The reaction O-H* + SiH3(NMe2) → O-SiH3* + HNMe2 (first ligand exchange) on amorphous SiO2 with 4.1 OH/nm² (lateral cell area of 1.45 nm²) was studied in rev-vdW-DF2//r2SCAN+rVV10 (remark: not checked against measurements; one patch of a glass that a learned potential made), where its adsorption energy before reaction (negative if bound) equals -0.82 eV, its reaction energy (from the separated reactants to the separated products) equals -0.53 eV, its reaction energy (from the separated reactants to the separated products, at the best site found) equals -0.69 eV, its reaction energy (from the separated reactants to the adsorbed products, before desorption) equals -1.13 eV and its desorption energy of the gaseous product equals 0.60 eV.
Within PBEsol, monoclinic ZrO2 (P21/c) alloyed with Ce at 6.25% of the metal sites (in-plane lattice fixed to the polar phase's (001) plane at 0% biaxial strain, most stable orientation of this phase, one Zr30Ce2O64 special quasirandom structure) (remark: not checked against measurements) is found to have a shortest edge of the pseudocubic cell of 5.077 Å, a middle edge of the pseudocubic cell of 5.274 Å and a longest edge of the pseudocubic cell of 5.308 Å.
the gas-phase dissociative ionization e⁻ + InMeF2 → InMeF⁺ + F + 2 e⁻ was studied in r2SCAN-D4//ωB97X-D3(BJ) (remark: not checked against measurements), where its thermochemical threshold energy at 0 K equals 11.96 eV.
Within DD-PBE0, one N atom replacing one O atom in amorphous In-Zn oxide (In:Zn atomic ratio 5:1) (per-site values, averaged) (remark: a learned potential made the glass; not checked against measurements, and a related check on crystals missed; a single hole may be bound too weakly) is found to have an effective correlation energy U of -0.04 eV.
*CH3C(O)CC(CH2)O + *O → *CH3C(O)CC(CH)O + *OH on Mo(110) was studied in harmonic transition-state theory on rev-vdW-DF2 (remark: this method missed its lab check on barriers), where its log10 of the forward rate constant in s⁻¹ (200 °C, per site at unit coverages) equals -2.8, its log10 of the forward rate constant in s⁻¹ (300 °C, per site at unit coverages) equals -0.1, its log10 of the forward rate constant in s⁻¹ (400 °C, per site at unit coverages) equals 1.8 and its log10 of the backward rate constant in s⁻¹ (300 °C, per site at unit coverages) equals 7.7.
the second transition state in the aqueous cleavage of the Si-O bond of Si(OSi(OH)3)(OH)2-OSi(OH)3 (a cluster model of SiO2) by HF2⁻ (3 further explicit waters, etchant at 1 mol/L, associative path; at this point: H transfer) was studied in B3LYP-D4/C-PCM, where its Si-O distance (bond to the leaving group) equals 1.871 Å and its magnitude of the imaginary frequency equals 165 cm-1.
Within r2SCAN+rVV10, single Cu atom on freestanding single-vacancy (SV) graphene, one C atom removed (where the adatom comes to rest) (remark: this method missed its lab check) is found to have a distance from the sheet's mid-plane of 1.17 Å.
Within r2SCAN+rVV10, the Cu(111) surface carrying 6.1 adsorbed chlorine atoms per nm², with no termination before adsorption (A = 0.66 nm² per surface cell) (remark: from a provisional projection) is found to have a mean Cl-Cu ICOHP (added Cl bonded to 3 Cu, in an fcc hollow) of -1.23 eV and a mean Cl-Cu bond order ICOBI (added Cl bonded to 3 Cu, in an fcc hollow) of 0.17.
Within LAK on r2SCAN geometries, an O atom (bonded to 1 In, 1 Ga and 1 Zn at 1.82 to 2.15 Å) in reduced-density amorphous InGaZnO4 (ρ = 4.75 g cm⁻³) (quenched sample no. 6, free of defects) (remark: such values missed their lab check; a learned potential made the glass) is found to have a quadrupole coupling C_Q of ¹⁷O of 3.69 MHz.
The reaction MoCl5 → MoCl4* + Cl* at a full inhibitor layer of ethanol (bound by EtOH + OH* → C2H5O* + H2O; 3.4 per nm²), less one molecule per cell, on model native oxide of Mo: a-MoO3, 4.1 OH nm⁻² (slab cell with a surface area of 1.46 nm²) was studied in optB88-vdW//r2SCAN+rVV10 (remark: not checked against measurements; from a constrained structure, not a true saddle; one patch of a glass that a learned potential made; the top may be a constrained point on the way into the layer), where its transition-state energy (relative to the separated reactants) equals -0.79 eV and its shift of the transition-state energy by the inhibitor (inhibited less uninhibited surface, each at its best site) equals 0.09 eV.
Within r2SCAN, an O atom (neighbours In at 2.11 Å (which has 5 O), In at 2.23 Å (6 O), In at 2.25 Å (5 O), In at 2.42 Å (5 O); 2.62 Å from the defect) at an O vacancy (charge 0; the missing O was bonded to 3 In; nearest metals In at 1.8 Å, In at 1.8 Å, In at 3.0 Å, In at 3.2 Å and In at 3.5 Å) in amorphous phase of In-Ga-Zn-O with 10:1:1 cation stoichiometry (remark: not checked against measurements; a learned potential made the glass; with the core hole its sign may differ) is found to have an initial-state O 1s binding-energy shift (relative to its element's mean in the defect-free film) of 0.19 eV and an initial-state O 1s binding-energy shift (relative to the same atom without the defect) of 0.26 eV.
Within HSE06 on r2SCAN geometries, an In atom (neighbours O at 2.08, 2.12, 2.14 and 2.29 Å; nearest metal Ga at 2.99 Å; 1.94 Å from the defect) with the most spin in its sphere at an O vacancy (charge +1; the missing O was bonded to 3 In and 1 Zn; nearest metals In at 1.9 Å, In at 2.1 Å, In at 2.7 Å, Zn at 2.7 Å and In at 3.6 Å) in amorphous phase of In-Ga-Zn-O with 5:1:3 cation stoichiometry (remark: a learned potential made the glass; it may ionize in a larger cell; this form is never the stable one in HSE06) is found to have a net s spin on the atom (in its PAW sphere) of 0.091 electrons, a net p spin on the atom (in its PAW sphere) of 0.070 electrons and a net d spin on the atom (in its PAW sphere) of 0.008 electrons.